DFT results

According to r²SCAN+rVV10+SOC, ZrTaSe2Te2 (space group P-3m1) (at 2 GPa) has a volume of 24.9 Å³ per atom.

At the PET-OMat-S (machine-learned potential) level, CrRu5 (space group P-62m) shows an elastic constant C44 of 150.3 GPa, a Poisson's ratio (Hill average) of 0.261, a longitudinal speed of sound in a polycrystal of 6.472 km/s, a transverse speed of sound in a polycrystal of 3.682 km/s and an elastic Debye temperature of 512.2 K.

According to PET-OMat-S (machine-learned potential), the Mo-Ru-Ni compound Mo3Ru2Ni (space group P-6m2) has a volume of 14.4 Å³ per atom.

According to HSE06+BSE, monoclinic benzene (C6H6) (space group P21/c) (pressurized to 1 GPa) has a binding energy of the lowest direct exciton of 1.900 eV and a refractive index at 589 nm with excitons of 1.944.